| Compound | Symmetry | System | Method | Remark | Result |
|---|---|---|---|---|---|
| zircon-type HfSiO4 | - | Vac_Si-P_Si, charge -3, C1 symmetry, atom: the defect's P, with 4 O as neighbours | r2SCAN | the structure may be metastable in r2SCAN | single-atom (Einstein) wavenumber (stiffest axis, with all other atoms held) 820 cm-1; single-atom (Einstein) wavenumber (middle axis, with all other atoms held) 721 cm-1; single-atom (Einstein) wavenumber (softest axis, with all other atoms held) 707 cm-1 |
| zinc-blende GeSi | F-43m | Er on Si's site, ordered model, charge -1, Er relaxed off the site | r2SCAN + T-matrix | not checked against measurements; the real, disordered material conducts heat much less well; rough, as an atom is too loosely held to be harmonic | lowest resonant phonon-scattering frequency (sharp or broad, from the scattering phase shifts) 0.94 THz |
| 4H-SiC | P6_3mc | F_C-As_Si, 4H polytype, charge +1, spin 1/2, on the hexagonal site of Si and the quasi-cubic site of C, about C1 symmetry, nucleus: F with 2 Si at 1.77 Å, part of the defect, 2.59 Å from the atom with the most spin | HSE06 | - | net spin on the atom (in its Voronoi cell) 0.068 electrons; net s spin on the atom (in its PAW sphere) 0.004 electrons; net p spin on the atom (in its PAW sphere) 0.015 electrons |
| IrAl | Pm-3m | Fe_Ir | PBEsol on r2SCAN geometries | - | magnetic moment of Fe 0 μB |
| dissociation of adsorbed SiH3CH3 into adsorbed CH3 and SiH3 on the Si-terminated (111) surface of C54 TiSi2 carrying 5.9 I atoms per nm² | - | slab area 1.36 × 10⁻¹⁴ cm² per cell | harmonic transition-state theory on r2SCAN+rVV10//rev-vdW-DF2 | the same calculation in rev-vdW-DF2 missed its lab check on clean surfaces' barriers; the surface itself rearranges; the layer has a lower arrangement that the search missed; DFT didn't follow the whole path | log10 of the backward rate constant in s⁻¹ (300 °C, per site at unit coverages) -0.6 |
| amorphous In-Zn oxide (In:Zn = 2:1) | - | O atom (bonded to 3 In and 1 Zn; 3.88 Å from the defect) at interstitial H (charge -1; as H on metal; nearest metals In at 1.8 Å, In at 1.9 Å, In at 3.0 Å, In at 3.4 Å and Zn at 3.7 Å) | LAK on r2SCAN geometries | such values missed their lab check; a learned potential made the glass; usually not the lowest form at this charge; includes a lasting rearrangement of the glass | quadrupole coupling C_Q of ¹⁷O 3.27 MHz |
| β-Ga2O3 | C2/m | O_i-Ge_Ga, charge 0, spin 1/2, on the Ga site with 4 O at a mean 1.84 Å, about C1 symmetry, nucleus: Ga with 4 O at 1.83 to 1.86 Å, 2.64 Å from the atom with the most spin | r2SCAN on HSE06 geometries | this charge is never the stable one; the isotropic part lacks core polarization; in a test radical the isotropic part was over 25% off the all-electron value | isotropic ⁶⁹Ga hyperfine coupling a -39.4 MHz; axial ⁶⁹Ga hyperfine coupling b (A∥ = a + 2b) -0.85 MHz |
| amorphous In-Ga oxide (In:Ga = 1:2) | - | O atom (bonded to 3 Ga; to 1 In and 3 Ga without the defect; 3.83 Å from the defect) at interstitial H (charge -1; as a hydroxyl; nearest metals Ga at 2.5 Å, In at 2.7 Å, Ga at 3.1 Å, In at 3.2 Å and Ga at 3.2 Å) | r2SCAN | such values missed their lab check; a learned potential made the glass; the structure isn't a minimum in HSE06; metals trap two of the electrons, and in HSE06 such forms are almost never as stable as charge +1; includes a lasting rearrangement of the glass | quadrupole coupling C_Q of ¹⁷O 3.72 MHz; field-gradient asymmetry η 0.24 |
| NiSi2 | Fm-3m | Sn interstitial migration | RPBE on r2SCAN geometries | not checked against measurements | migration barrier (in all three dimensions) 1.69 eV; solution energy at the highest saddle (against bulk Sn) 6.44 eV |
| a-InGaO (In:Ga = 1:1) | - | O atom (bonded to 3 In and 1 Ga; 3.72 Å from the defect) at an O vacancy (charge +2; the missing O was bonded to 3 In and 1 Ga; nearest metals In at 2.3 Å, Ga at 2.4 Å, In at 2.6 Å, In at 2.8 Å and In at 3.8 Å) | r2SCAN | such values missed their lab check; a learned potential made the glass | quadrupole coupling C_Q of ¹⁷O 4.13 MHz; field-gradient asymmetry η 0.67 |
| amorphous-phase Al2SiO5 | - | reaction Al-O + H2 → Al-H + H-O of one molecule with one Al-O bond, attack at the Al of one AlO4 unit, 1.76 Å bond taken as typical, leaving O shared by 3 Al at 114° and 128° to this bond | PBE0-D3(BJ) on r2SCAN+rVV10 geometries | a learned potential made the glass | calculated gap of the cell at Γ (before the molecule comes) 6.62 eV; calculated gap of the cell at Γ (with the molecule beside it, before it reacts) 6.67 eV |
| gas-phase proton-transfer reaction SiH(CH3)3 + PH3 → CH3Si(CH3)2PH2 + H2 | - | - | ωB97M-V//ωB97X-D3(BJ) | - | Eckart tunneling factor at the highest transition state (100 °C) 12; Eckart tunneling factor at the highest transition state (200 °C) 3.4; Eckart tunneling factor at the highest transition state (300 °C) 2.1; Eckart tunneling factor at the highest transition state (400 °C) 1.7 |
| pyrrole adsorbed on bare monoclinic HfO2(-111) | - | molecularly adsorbed at 0.76 per nm² | r2SCAN+rVV10 | - | shortest bond from adsorbate C to surface Hf 2.94 Å; shortest hydrogen bond (N-H···O, from the adsorbate's H to the acceptor) 1.74 Å; largest change in N-H bond length on adsorption 0.032 Å; largest change in C-C bond length on adsorption 0.016 Å; largest change in C-N bond length on adsorption -0.014 Å |
| single-silanol-terminated (101) surface of α-cristobalite SiO2 with a hydroxyl density of 4.9 nm⁻² | - | etch step (*O)SiF(CH3)2 + H2O(g) → *OH + SiF(CH3)2(OH)(g) (H2O breaking the last Si-O back bond), simulation box with 1.63 nm² in-plane area | transition-state theory on RPBE//r2SCAN+rVV10 | r2SCAN+rVV10 missed its lab check on barriers | log10 of the rate of crossing the barrier in s⁻¹ (from the gas at 1 Torr, per free site, 25 °C) -21.4; log10 of the rate of crossing the barrier in s⁻¹ (from the gas at 1 Torr, per free site, 250 °C) -11.5; log10 of the rate of crossing the barrier in s⁻¹ (from the gas at 1 Torr, per free site, 600 °C) -6.1; log10 of the rate constant of crossing the barrier in s⁻¹ (from the adsorbed state, 25 °C) -13.2 |
| SiH3SiH2 on Co/Si-terminated CoSi(100) with 4.3 preadsorbed PF3 per nm² | - | slab area 1.17 × 10⁻¹⁴ cm² per cell | rev-vdW-DF2 | - | net Bader charge on the adsorbate 0.03 e; work function change on adsorption -0.43 eV; highest harmonic wavenumber of the adsorbate 2215 cm-1 |
| amorphous phase of In-Ga-Zn-O with 2:3:1 cation stoichiometry | - | Ga atom (bonded to 4 O at 1.83 to 1.86 Å), non-defective cell, melt-quench realization 8 | r2SCAN | such values missed their lab check; a learned potential made the glass | quadrupole coupling C_Q of ⁷¹Ga 10.2 MHz; field-gradient asymmetry η 0.55 |
| TiBr4 + CH3C(O)OH → Ti(CH3C(O)O)Br3 + HBr (protonolysis, gas phase) | - | - | transition-state theory with Eckart tunneling on ωB97M-V//ωB97X-D3(BJ) | this method missed its lab check on rates | log10 of the reaction probability per collision (100 °C, high-pressure limit) -5.9; log10 of the reaction probability per collision (200 °C, high-pressure limit) -5.7; log10 of the reaction probability per collision (300 °C, high-pressure limit) -5.5; log10 of the reaction probability per collision (400 °C, high-pressure limit) -5.3 |
| freestanding (001)-oriented antipolar Pbca Hf0.5Zr0.5O2 thin film with a thickness of 6 cation layers | - | indexed with a = 10.0 Å, b = 5.2 Å, c = 5.1 Å, alternating Hf/Zr layers, coverage of 2 HF per 53 Å² surface cell on each side | r2SCAN+rVV10 | not checked against measurements; sensitive to the arrangement of H | magnitude of the difference between its faces' vacuum levels 0.00 eV |
| amorphous phase of In-Ga-Zn-O with 1:4:1 cation stoichiometry | - | Ga atom (bonded to 4 O; 2.78 Å from the defect) at an O vacancy holding one H (charge -1; as H on metal; the missing O was bonded to 1 In, 2 Ga and 1 Zn; nearest metals Zn at 2.1 Å, In at 2.2 Å, Ga at 2.2 Å, Ga at 2.8 Å and Zn at 3.1 Å) | r2SCAN | not checked against measurements; a learned potential made the glass; it may ionize in a larger cell; metals trap two of the electrons, and in HSE06 such forms are almost never as stable as charge +1; without the cell's charged background, about 0.2 eV higher per unit of positive charge; with the core hole its sign may differ | initial-state Ga 1s binding-energy shift (relative to its element's mean in the defect-free film) 0.41 eV; initial-state Ga 1s binding-energy shift (relative to the same atom without the defect) 0.21 eV |
| θ-TaN(0001), with a full layer of NH in the places of the next N | - | band of the antisymmetric Ta-N stretch of NH bonded to three Ta (mixed with the skeletal bend at NH bonded to three Ta; the higher in wavenumber of 2 such; 7 modes per cell), 0.9 nm² cell | rev-vdW-DF2 | not checked against measurements; an idealized termination | infrared intensity (per cell, field normal to the surface) 0.0 km/mol |
| a shorted capacitor of polar (Pca21) Hf0.5Zr0.5O2 (001) between CoSi2(110) electrodes | - | 8 cation planes thick, ordered alloy, fluorite-type CoSi2 strained to fit the film, abrupt single-domain model, polarization counted from cubic fluorite | r2SCAN+rVV10 | not checked against measurements | out-of-plane electric field in the film (negative if it opposes the polarization) 2.4 MV/cm |
| monolayer WS2 on a polar monolayer of CuInP2Se6 | - | 2×2 on 1×1 cells, the polar layer strained to fit, as the polar layer's dipole switches from away from WS2 to toward it | optB86b-vdW | not checked against measurements; sensitive to the choice of valence shells | change in energy -1.52 meV/Å² |
| clean (10-10)-oriented AlN surface | - | surface Al atom (bonded to 3 N, and to Cl of the adsorbate; 0.1 Å below the adsorbate-free surface's top heavy atom; one of 3 alike) beside reacted Si2Cl6 (split into Cl4Si2 (on Al and N) and 2 × Cl (on Al)), coverage = 1.08/nm2 | r2SCAN ΔSCF on r2SCAN+rVV10 geometries | its lab check passed, but had no case like this; other products may be lower | core-level Al 2p3/2 binding-energy shift (relative to the substrate's own line) 0.58 eV; initial-state part of the Al 2p3/2 shift (relative to the substrate's own line) 0.48 eV; final-state (screening) part of the Al 2p3/2 shift (relative to the substrate's own line) 0.10 eV |
| a-GaZnO (Ga:Zn = 1:1) | - | O atom (bonded to 3 Ga; 3.03 Å from the defect) at interstitial H (charge -1; as H on metal; nearest metals Zn at 1.7 Å, Zn at 1.8 Å, Ga at 3.0 Å, Ga at 3.1 Å and Ga at 3.1 Å) | r2SCAN | such values missed their lab check; a learned potential made the glass; usually not the lowest form at this charge | quadrupole coupling C_Q of ¹⁷O 6.13 MHz; field-gradient asymmetry η 0.06 |
| reaction Ti(N(CH3)2)3(Cp)* + H* → Ti(N(CH3)2)3* + CpH* on N/Ti-terminated TiN(100) | - | - | harmonic transition-state theory on RPBE//rev-vdW-DF2 | the path may rise further; a lower path, on which other bonds change too, may exist; only an estimate, as no saddle converged | log10 of the forward rate constant in s⁻¹ (200 °C, per site at unit coverages) 8.3; log10 of the forward rate constant in s⁻¹ (300 °C, per site at unit coverages) 9.8; log10 of the forward rate constant in s⁻¹ (400 °C, per site at unit coverages) 10.9 |
| adsorbate-free Co(0001) | - | W atom (in F4W; bonded to 4 F, and to Co of the surface) of the adsorbed product of the step WF5* → WF4* + F* (earlier: WF6 dissociates at its bond to F), coverage = 1.19/nm2 | r2SCAN ΔSCF on r2SCAN+rVV10 geometries | its lab check passed, but had no case like this; its calibration, in a metal, may not carry over; the product may have lower forms; less sure for a transition metal in a compound | core-level W 4f7/2 binding energy (from the Fermi level, calibrated to one measured line) 33.50 eV |
| MoC | P-6m2 | Li_Mo, chemical potentials bounded by the elemental phases or spontaneous vacancy formation, competing compounds not considered | PBEsol on r2SCAN geometries | not checked against measurements | solution energy (Mo-rich, Li from bulk Li) 3.95 eV; solution energy (C-rich, Li from bulk Li) 3.50 eV |
| CoSi2 | Fm-3m | Zn_i | PBEsol on r2SCAN geometries | not checked against measurements; it pushes an atom of Co off its site | solution energy (against bulk Zn) 1.43 eV |
| regular As-As bond with added 2 F near the interface of Al2O3 on As-terminated In0.5Ga0.5As(001) | - | 1.2 Å deep in In0.5Ga0.5As, measured from interface 2, its As-terminated (001) bottom face adjoining Al2O3 | r2SCAN | one site in one model; a lower state of another sort isn't counted; the passivant doesn't stay bonded at the defect; includes a wider rearrangement of the stack; not checked against measurements | binding energy (positive if bound) relative to 2 free F atoms (Fermi level at the VBM of In0.5Ga0.5As) 9.47 eV; binding energy (positive if bound) relative to 2 free F atoms (Fermi level at mid-gap of In0.5Ga0.5As) 9.56 eV; binding energy (positive if bound) relative to 2 free F atoms (Fermi level at the CBM of In0.5Ga0.5As) 9.70 eV |
| CaF2 | Fm-3m | interstitial H, net spin 1 μB at charge 0 and 0 μB at charge -1 | r2SCAN | one charge is never the lowest (negative U); such values missed their lab check | emission width at 0 K (electron capture at charge 0) 0.70 eV; emission width at 0 K (hole capture at charge -1) 0.72 eV |
| Ru2Al3 | I4/mmm | F at a vacancy of Ru near Ru on Al's site, replacing one 2a Al atom | r2SCAN | - | distance from the F defect atom to the nearest Ru site of the perfect lattice 1.31 Å |
| PtCl2(CO)2/PtSi(011) (b < a < c setting, Si-terminated) with 5.7 I/nm² preadsorbed | - | slab area 1.58 × 10⁻¹⁴ cm² per cell | optB88-vdW//rev-vdW-DF2 | the same calculation in rev-vdW-DF2 missed its lab check on clean surfaces; the surface itself rearranges; it may split as it lands; a pose with a barely broken bond is lower; an adsorbed state may be short-lived; the clean surface was searched harder than the layer; it binds differently on the clean surface | change in adsorption energy from the clean surface (positive if weaker) 1.11 eV |